First-principles data

Task: estimate the HSE06 ΔSCF on r²SCAN+rVV10 geometries result for a surface Ge atom (bonded to 2 Ge, and to Mo of the adsorbate; 0.1 Å below the adsorbate-free surface's top heavy atom) beside the adsorbed product of the step MoO2Cl* → MoO2* + Cl* (earlier: MoO2Cl2 dissociates at its bond to Cl) on clean Ge(100)-p(2×2) with buckled dimers (surface coverage 0.78 nm⁻²) (remark: its lab check passed, but had no case like this; a 3p hole stands in for the 3d one; the product may have lower forms).
Answer: binding energy Eb of the germanium 3d5/2 level with respect to the vacuum level of the surface without adsorbates (calibrated to one measured line) 33.89 eV and Ge 3d5/2 binding energy shift relative to the substrate peak 0.06 eV